First-principles data

We ran GGA-PBE on ZrNb3B8 (space group P6/mmm) and found that its D$_{calc}$ is 6.641 g/cm3, its average nearest-neighbour interatomic distance is 2.017 Å, its a is 6.251 Å, its cell parameter along the c axis is 3.373 Å, its mean interatomic distance between zirconium and its 12 nearest neighbouring atoms is 2.479 Å and its mean interatomic distance between niobium and its 12 nearest neighbouring atoms is 2.467 Å. When TiSnSe$_{4}$O$_{12}$ (space group P$\bar{1}$, No. 2) is calculated with GGA-PBEsol, the D$_{calc}$ is 4.307 g/cm3, the average nearest-neighbour interatomic distance is 1.751 Å, the a is 4.806 Å, the length of lattice vector b is 6.726 Å, the cell parameter along the c axis is 8.529 Å and the mean interatomic distance between titanium and its 6 nearest neighbouring atoms is 1.947 Å. We ran PBE+D3(BJ) on Bi2Sb2S3TeSe2 (space group Cm) and found that its D$_{calc}$ is 6.598 g/cm3, its average nearest-neighbour interatomic distance is 2.659 Å, its a is 14.77 Å, its length of lattice vector b is 3.973 Å, its cell parameter along the c axis is 8.968 Å and its ∠(a, c) of the conventional cell is 93.86 °. We ran r²SCAN on Si$_{7}$C (space group R3, No. 146) and found that its D$_{calc}$ is 2.730 g/cm3, its average nearest-neighbour interatomic distance is 2.091 Å, its a is 8.825 Å, its cell parameter along the c axis is 5.643 Å, its mean interatomic distance between silicon and its 4 nearest neighbouring atoms is 2.316 Å and its mean interatomic distance between carbon and its 4 nearest neighbouring atoms is 1.980 Å. When HfC (space group P63/mmc) is calculated with GGA-PBE, the D$_{calc}$ is 10.64 g/cm3, the average nearest-neighbour interatomic distance is 2.222 Å and the mean interatomic distance between hafnium and its 4 nearest neighbouring atoms is 2.246 Å. As measured, HfC (rocksalt, Fm-3m) has a density of 12.3 g/cm³ (298 K). We ran GGA-PBEsol on Mg6CoNi2 (space group P2) and found that its D$_{calc}$ is 3.577 g/cm3, its average nearest-neighbour interatomic distance is 2.613 Å, its a is 5.120 Å, its length of lattice vector b is 13.10 Å, its cell parameter along the c axis is 5.127 Å and its ∠(a, c) of the conventional cell is 119.6 °. When Pd$_{5}$PtGe$_{3}$ (space group Amm2, No. 38) is calculated with r²SCAN, the D$_{calc}$ is 11.48 g/cm3, the average nearest-neighbour interatomic distance is 2.519 Å, the a is 3.583 Å, the length of lattice vector b is 11.49 Å, the cell parameter along the c axis is 6.640 Å and the mean interatomic distance between platinum and its 10 nearest neighbouring atoms is 2.762 Å. We ran GGA-PBEsol on Y$_{4}$Sb$_{2}$S$_{3}$ (space group P$\bar{6}$m2, No. 187) and found that its D$_{calc}$ is 4.834 g/cm3, its average nearest-neighbour interatomic distance is 2.779 Å, its a is 8.319 Å, its cell parameter along the c axis is 3.985 Å and its mean interatomic distance between antimony and its 6 nearest neighbouring atoms is 3.121 Å. When AlGa$_{3}$P$_{2}$As$_{2}$ (space group Pm, No. 6) is calculated with GGA-PBEsol, the D$_{calc}$ is 4.341 g/cm3, the average nearest-neighbour interatomic distance is 2.380 Å, the a is 5.549 Å, the length of lattice vector b is 3.929 Å, the cell parameter along the c axis is 7.858 Å and the ∠(a, c) of the conventional cell is 90.03 °. When Zr$_{3}$TiLi$_{4}$ (space group I4mm, No. 107) is calculated with GGA-PBEsol, the D$_{calc}$ is 3.582 g/cm3, the average nearest-neighbour interatomic distance is 2.968 Å, the a is 4.228 Å, the cell parameter along the c axis is 18.12 Å, the mean interatomic distance between zirconium and its 12 nearest neighbouring atoms is 3.065 Å and the mean interatomic distance between titanium and its 12 nearest neighbouring atoms is 3.047 Å. We ran GGA-PBEsol on Mg2CdZn3O6 (space group Cm) and found that its D$_{calc}$ is 5.045 g/cm3, its average nearest-neighbour interatomic distance is 1.979 Å, its a is 5.678 Å, its length of lattice vector b is 9.861 Å, its cell parameter along the c axis is 5.651 Å and its ∠(a, c) of the conventional cell is 109.5 °. We ran GGA-PBEsol on Ge$_{2}$TiSiN$_{4}$O$_{2}$ (space group P1, No. 1) and found that its D$_{calc}$ is 3.670 g/cm3, its average nearest-neighbour interatomic distance is 1.740 Å, its a is 5.150 Å, its length of lattice vector b is 5.532 Å, its cell parameter along the c axis is 5.533 Å and its mean interatomic distance between silicon and its 4 nearest neighbouring atoms is 1.713 Å. When K$_{2}$ReI$_{4}$Cl$_{2}$ (space group I4/mmm, No. 139) is calculated with GGA-PBE, the D$_{calc}$ is 4.131 g/cm3, the average nearest-neighbour interatomic distance is 2.868 Å, the a is 8.116 Å, the cell parameter along the c axis is 10.29 Å, the mean I NN distance is 2.759 Å and the mean Cl NN distance is 2.354 Å. When MgZn$_{5}$O$_{6}$ (space group P31m, No. 157) is calculated with GGA-PBE, the D$_{calc}$ is 5.004 g/cm3, the average nearest-neighbour interatomic distance is 1.996 Å, the a is 5.694 Å, the cell parameter along the c axis is 5.285 Å, the mean interatomic distance between zinc and its 4 nearest neighbouring atoms is 2.006 Å and the mean interatomic distance between magnesium and its 4 nearest neighbouring atoms is 1.986 Å. We ran GGA-PBE on CuAg$_{3}$SO (space group R3m, No. 160) and found that its D$_{calc}$ is 5.851 g/cm3, its average nearest-neighbour interatomic distance is 2.021 Å, its a is 7.441 Å, its cell parameter along the c axis is 7.728 Å, its mean interatomic distance between silver and its 2 nearest neighbouring atoms is 2.232 Å and its mean interatomic distance between copper and its 2 nearest neighbouring atoms is 1.970 Å. We ran GGA-PBEsol on Ca$_{2}$TiNbO$_{6}$ (space group P4/mmm, No. 123) and found that its D$_{calc}$ is 4.382 g/cm3, its average nearest-neighbour interatomic distance is 2.112 Å, its a is 5.529 Å, its cell parameter along the c axis is 3.928 Å and its mean interatomic distance between calcium and its 12 nearest neighbouring atoms is 2.769 Å. We ran r²SCAN on Sr$_{3}$CaSi$_{8}$ (space group C222, No. 21) and found that its D$_{calc}$ is 3.278 g/cm3, its average nearest-neighbour interatomic distance is 2.600 Å, its a is 6.233 Å, its length of lattice vector b is 13.74 Å, its cell parameter along the c axis is 6.242 Å and its mean interatomic distance between strontium and its 12 nearest neighbouring atoms is 3.279 Å. When LaY5Nb2O14 (space group C2/m) is calculated with GGA-PBEsol, the D$_{calc}$ is 5.734 g/cm3, the average nearest-neighbour interatomic distance is 2.083 Å, the a is 7.308 Å, the length of lattice vector b is 10.52 Å, the cell parameter along the c axis is 7.485 Å and the ∠(a, c) of the conventional cell is 90.06 °. When LiCaMg$_{3}$B$_{3}$N$_{6}$ (space group R$\bar{3}$m, No. 166) is calculated with r²SCAN, the D$_{calc}$ is 2.641 g/cm3, the average nearest-neighbour interatomic distance is 1.679 Å, the a is 8.910 Å, the cell parameter along the c axis is 6.486 Å, the mean interatomic distance between calcium and its 6 nearest neighbouring atoms is 2.732 Å and the mean interatomic distance between magnesium and its 6 nearest neighbouring atoms is 2.306 Å. We ran GGA-PBE on Pb$_{10}$S$_{8}$TeSe (space group P$\bar{1}$, No. 2) and found that its D$_{calc}$ is 7.462 g/cm3, its average nearest-neighbour interatomic distance is 2.990 Å, its a is 7.451 Å, its length of lattice vector b is 8.603 Å, its cell parameter along the c axis is 9.645 Å and its mean interatomic distance between selenium and its 6 nearest neighbouring atoms is 3.099 Å. We ran GGA-PBE on Lu$_{3}$ScS$_{4}$ (space group Pm$\bar{3}$m, No. 221) and found that its D$_{calc}$ is 7.569 g/cm3, its average nearest-neighbour interatomic distance is 2.675 Å, its a is 5.350 Å, its mean interatomic distance between scandium and its 6 nearest neighbouring atoms is 2.675 Å and its mean interatomic distance between lutetium and its 6 nearest neighbouring atoms is 2.675 Å. We ran GGA-PBEsol on Ca$_{12}$N$_{4}$AsP$_{3}$ (space group Pm, No. 6) and found that its D$_{calc}$ is 2.858 g/cm3, its average nearest-neighbour interatomic distance is 2.490 Å, its a is 6.580 Å, its length of lattice vector b is 9.363 Å, its cell parameter along the c axis is 6.647 Å and its ∠(a, c) of the conventional cell is 90.01 °. We ran GGA-PBEsol on HfTiO4 (space group I41/a) and found that its D$_{calc}$ is 7.631 g/cm3, its average nearest-neighbour interatomic distance is 1.896 Å, its a is 4.940 Å, its cell parameter along the c axis is 10.36 Å, its mean interatomic distance between hafnium and its 4 nearest neighbouring atoms is 2.134 Å and its mean interatomic distance between titanium and its 4 nearest neighbouring atoms is 1.848 Å. As measured, HfTiO4 (Pbcn) has a density of 7.21 g/cm³. We ran GGA-PBEsol on Ti2WVO8 (space group Cm) and found that its D$_{calc}$ is 5.263 g/cm3, its average nearest-neighbour interatomic distance is 1.864 Å, its a is 12.17 Å, its length of lattice vector b is 3.815 Å, its cell parameter along the c axis is 6.521 Å and its ∠(a, c) of the conventional cell is 107.1 °. We ran GGA-PBE on MgZn3O4 (space group Pm-3m) and found that its D$_{calc}$ is 5.866 g/cm3, its average nearest-neighbour interatomic distance is 2.159 Å, its a is 4.318 Å, its mean interatomic distance between magnesium and its 6 nearest neighbouring atoms is 2.159 Å and its mean interatomic distance between zinc and its 6 nearest neighbouring atoms is 2.159 Å. When Pb$_{4}$HfSnSb$_{2}$O$_{13}$ (space group Cm, No. 8) is calculated with GGA-PBEsol, the D$_{calc}$ is 8.740 g/cm3, the average nearest-neighbour interatomic distance is 2.076 Å, the a is 12.97 Å, the length of lattice vector b is 7.521 Å, the cell parameter along the c axis is 7.509 Å and the ∠(a, c) of the conventional cell is 125.1 °. When SrCaTi$_{2}$O$_{6}$ (space group Fm$\bar{3}$m, No. 225) is calculated with LDA, the D$_{calc}$ is 4.708 g/cm3, the average nearest-neighbour interatomic distance is 2.075 Å, the a is 7.667 Å, the mean interatomic distance between strontium and its 12 nearest neighbouring atoms is 2.711 Å and the mean interatomic distance between calcium and its 12 nearest neighbouring atoms is 2.711 Å. We ran GGA-PBEsol on Cs$_{4}$IBr$_{3}$ (space group Pm$\bar{3}$m, No. 221) and found that its D$_{calc}$ is 3.780 g/cm3, its average nearest-neighbour interatomic distance is 3.667 Å, its a is 7.334 Å, its mean interatomic distance between iodine and its 6 nearest neighbouring atoms is 3.667 Å and its mean interatomic distance between bromine and its 6 nearest neighbouring atoms is 3.667 Å. When SiGe$_{5}$N$_{8}$ (space group Pm, No. 6) is calculated with GGA-PBEsol, the D$_{calc}$ is 4.964 g/cm3, the average nearest-neighbour interatomic distance is 1.806 Å, the a is 7.968 Å, the length of lattice vector b is 3.052 Å, the cell parameter along the c axis is 7.984 Å and the ∠(a, c) of the conventional cell is 119.9 °. We ran GGA-PBEsol on Pt$_{3}$Rh (space group Pm$\bar{3}$m, No. 221) and found that its D$_{calc}$ is 19.52 g/cm3, its average nearest-neighbour interatomic distance is 2.745 Å, its mean interatomic distance between rhodium and its 12 nearest neighbouring atoms is 2.745 Å and its mean interatomic distance between platinum and its 12 nearest neighbouring atoms is 2.745 Å. When Zn$_{4}$Te$_{2}$SeS (space group P$\bar{4}$2m, No. 111) is calculated with GGA-PBEsol, the D$_{calc}$ is 5.378 g/cm3, the average nearest-neighbour interatomic distance is 2.443 Å, the a is 5.797 Å, the cell parameter along the c axis is 5.769 Å, the mean interatomic distance between selenium and its 4 nearest neighbouring atoms is 2.475 Å and the mean interatomic distance between tellurium and its 4 nearest neighbouring atoms is 2.593 Å. We ran GGA-PBEsol on Li$_{2}$TeO$_{4}$ (space group Cmcm, No. 63) and found that its D$_{calc}$ is 4.112 g/cm3, its average nearest-neighbour interatomic distance is 1.883 Å, its a is 5.884 Å, its length of lattice vector b is 8.947 Å, its cell parameter along the c axis is 6.304 Å and its mean interatomic distance between tellurium and its 4 nearest neighbouring atoms is 1.841 Å. Experimentally, Li2TeO4 (tetragonal, distorted inverse spinel, P4122) has a density of 4.48 g/cm³ (measured density).